Calculated properties

Formula; Symmetry; Case; Functional; Conduction band minimum below the vacuum level [eV]
zinc-blende AlP; F-43m; (110) surface, 3.9 Å film; r2SCAN+D3(BJ); 3.68